At the PBEsol on HSE06 geometries level, N on O's site next to interstitial H in Si2N2O [Cmc21] (charge -1, spin 1/2, about Cs symmetry, nucleus: O with 2 Si at 1.62 to 1.63 Å, 3.81 Å from the atom with the most spin, mean of 2 alike) (remark: this charge is never the stable one) shows an isotropic ¹⁷O hyperfine coupling a of -16.6 MHz, an axial ¹⁷O hyperfine coupling b (A∥ = a + 2b) of -0.27 MHz, a quadrupole coupling eQVzz/h of ¹⁷O of -5.11 MHz and a net spin on the atom (in its Voronoi cell) of 0.005 electrons. According to ωB97M-V/SMD//B3LYP-D4, the second transition state in the aqueous oxidation of the Si-Si bond of SiH2(OH)-Si(GeH3)3 (a cluster model of SiGe) by HO2⁻ (3 further explicit waters, etchant at 1 mol/L, multistep oxidation; at this point: Si-O forms, Si-Si breaks, O-O breaks and H transfer) has a Si-Si Wiberg bond order (bond to the leaving group) of 0.61, an intrinsic atomic orbital charge on the central Si of 1.09 e and an intrinsic atomic orbital charge on the leaving Si of -0.08 e. According to r2SCAN+rVV10//rev-vdW-DF2, cyclo-CH2CHCHCHCHCH adsorbed on Ni(111) (remark: the same calculation in rev-vdW-DF2 missed its lab check) has a formation energy (against CH4(g) and H2(g)) of 5.40 eV. According to HSE06, a near-interface O vacancy with incorporated F in the HfO2/Si(001) stack (0.3 Å into the amorphous HfO2 from interface 1, the upper (001) face of Si against HfO2) (remark: one site in one model; not checked against measurements) has a binding energy (positive if bound) relative to a free F atom (charge +1 before and after) of 6.19 eV. At the rev-vdW-DF2 level, NEt3 adsorbed on TiN(111), with a full layer of O in the places of the next N, and H on one O in three (coverage 1.08 per nm², reacted: C6H16N (with H from the surface, unbound)) (remark: not checked against measurements; an idealized termination; other products may be lower) shows a reactive adsorption energy from the gas (negative if exothermic) of -1.23 eV. According to r²SCAN, substitutional La on the Sr site (La_Sr) in tetragonal SrTiO3 [I4/mcm, No. 140] (charge state +1) (remark: such values missed their lab check) has an initial-state O 1s binding-energy shift from the perfect crystal (mean over 3 atoms 2.6 Å from the defect's centre) of 0.05 eV, an initial-state O 1s binding-energy shift from the perfect crystal (mean over 4 atoms 2.7 Å from the defect's centre) of 0.03 eV, an initial-state O 1s binding-energy shift from the perfect crystal (mean over 3 atoms 2.8 Å from the defect's centre) of 0.02 eV, an initial-state O 1s binding-energy shift from the perfect crystal (mean over 2 atoms 2.9 Å from the defect's centre) of 0.00 eV and an initial-state O 1s binding-energy shift from the perfect crystal (one atom 4.8 Å from the defect's centre) of 0.05 eV. According to transition-state theory with Eckart tunneling on PBE0-D3(BJ)//ωB97X-D3(BJ), gas-phase protolytic ligand exchange between NbCl5 and (CH3)2NNH2 forming Nb(CH3N(CH3)NH)Cl4 and HCl (remark: the same calculation in ωB97M-V missed its lab check on rates; overstated, as the saddle lies below the reactants) has a log10 of the rate constant in cm³ molecule⁻¹ s⁻¹ (100 °C, high-pressure limit) of -12.8, a log10 of the rate constant in cm³ molecule⁻¹ s⁻¹ (200 °C, high-pressure limit) of -13.3, a log10 of the rate constant in cm³ molecule⁻¹ s⁻¹ (300 °C, high-pressure limit) of -13.6 and a log10 of the rate constant in cm³ molecule⁻¹ s⁻¹ (400 °C, high-pressure limit) of -13.8. At the ωB97M-V without VV10//ωB97X-D3(BJ) level, gaseous MoOF (name: fluorooxomolybdenum) (remark: not checked against measurements) shows a mean static electronic polarizability of 7.14 Å³. At the DD-PBE0 on r2SCAN geometries level, lanthanum interstitial in amorphous AlN (charge state +3, E_F at midgap, averaged over the lowest-energy site of each cell) (remark: not checked against measurements; a learned potential made the glass; the glass settled further in some cells) shows a solution energy (against a free La atom) of -4.28 eV. At the HSE06 level, a Zn-on-In antisite defect (Zn_In) in InGaZnO4 [P2/m, No. 10] (ordered-cation model, ground-state structure for each q) (remark: the supercell may bias an open shell's anisotropy; not checked against measurements) shows a change in formation energy at a hydrostatic volume change of -1.5% (charge +1, Fermi level at the valence band top) of -36 meV, a change in formation energy at a hydrostatic volume change of +1.5% (charge +1, Fermi level at the valence band top) of 22 meV, a change in formation energy at -2% biaxial strain in the (001) plane (charge +1, Fermi level at the valence band top) of -217 meV, a change in formation energy at -1% strain under uniaxial stress along [100] (charge +1, Fermi level at the valence band top) of -45 meV and a change in formation energy at +1% strain under uniaxial stress along [100] (charge +1, Fermi level at the valence band top) of 38 meV. According to HSE06 (partly with r2SCAN force constants) + T-matrix and Boltzmann transport, Bi on Zn's site in wurtzite ZnO [P63mc] (charge +1, no free-carrier scattering, averaged over directions) (remark: the same calculation in r2SCAN missed its lab check on dopants that give free carriers; the defect's scattering is probably a little low) has a lattice thermal conductivity at 300 K (1e17 defects/cm³) of 53.9 W/(m K), a lattice thermal conductivity at 300 K (1e18 defects/cm³) of 51.8 W/(m K), a lattice thermal conductivity at 300 K (1e19 defects/cm³) of 43.0 W/(m K), a lattice thermal conductivity at 300 K (1e20 defects/cm³) of 24.6 W/(m K) and a lattice thermal conductivity at 300 K (1e21 defects/cm³) of 7.91 W/(m K). According to r2SCAN+rVV10, one hafnium atom on a free-standing, defect-free graphene sheet (where the atom settles on the sheet) has a Bader charge of Hf of 0.74 e and a shortest Hf-C distance of 2.47 Å. According to rev-vdW-DF2//r2SCAN+rVV10, the reaction N-AlMe(OiPr)* + H → N-Al(OiPr)* + CH4 (ligand's removal by a hydrogen atom; following N-H* + AlMe2(OiPr) → N-AlMe(OiPr)* + CH4; the grafted Al is bonded to one N and one NH2 of the surface) on NH2/H-terminated AlN(10-10), with one NH2 per surface Al and one H per surface N (in-plane supercell area 0.93 nm²) (remark: not checked against measurements) has an adsorption energy before reaction (negative if bound) of -0.33 eV, a reaction energy (from the separated reactants to the separated products) of -1.40 eV, a reaction energy (from the separated reactants to the adsorbed products, before desorption) of -1.56 eV and a desorption energy of the gaseous product of 0.16 eV. At the r2SCAN+rVV10 level, polar orthorhombic (Pca21) ZrO2 with Ce on 12.5% of the cation sites ((001) growth plane, 0% biaxial strain, disorder represented by a single quasi-random Zr28Ce4O64 supercell) shows an effective coordination number of Ce of 6.8, a mean bond length of Ce of 2.273 Å, an effective coordination number of Zr of 6.7, a mean bond length of Zr of 2.150 Å, an effective coordination number of O of 3.4 and a mean bond length of O of 2.160 Å. At the transition-state theory on rev-vdW-DF2//r2SCAN+rVV10 level, the etch step (*Si)2GeF2 + HF(g) → (*Si)GeF3 + *SiH (HF breaking the Ge-Si back bond; once the site has reacted with 1 HF) on H-terminated Si0.5Ge0.5(100)-(2×1) surface with one H per dimer atom (site with one Ge atom initially bonded to two F (1.74, 1.76 Å) and two Si (2.39, 2.39 Å), 1.22 nm² surface cell) (remark: r2SCAN+rVV10 missed its lab check on barriers; one random arrangement of the alloy) shows a log10 of the rate of crossing the barrier in s⁻¹ (from the gas at 1 Torr, per free site, 25 °C) of -20.0, a log10 of the rate of crossing the barrier in s⁻¹ (from the gas at 1 Torr, per free site, 250 °C) of -10.2, a log10 of the rate of crossing the barrier in s⁻¹ (from the gas at 1 Torr, per free site, 600 °C) of -4.8, a log10 of the rate constant of crossing the barrier in s⁻¹ (from the adsorbed state, 25 °C) of -16.4, a log10 of the rate constant of crossing the barrier in s⁻¹ (from the adsorbed state, 250 °C) of -4.0 and a log10 of the rate constant of crossing the barrier in s⁻¹ (from the adsorbed state, 600 °C) of 2.6. According to transition-state theory on optB88-vdW//r2SCAN+rVV10, the reaction Ru(tmm)(CO)3 → C7H5O3Ru* + H* (by C-H scission; Ru(tmm)(CO)3 = tricarbonyl(trimethylenemethane)ruthenium) at a full inhibitor layer of acetylacetone (enol) (bound by Hacac → C5H7O2* + ½ H2; 2.7 per nm²), less one molecule per cell, on bare W(110) (1.48 nm² cell, gas at 10 Pa) (remark: not checked against measurements; with estimated vibrations) has a Arrhenius activation energy of the reaction from the adsorbed state (250 °C) of 0.45 eV, a log10 of the rate constant of the reaction from the adsorbed state in s⁻¹ (250 °C) of 8.8, a log10 of the reverse rate constant in s⁻¹ (250 °C) of 8.0 and a log10 of the reaction probability per collision (250 °C) of 0.0.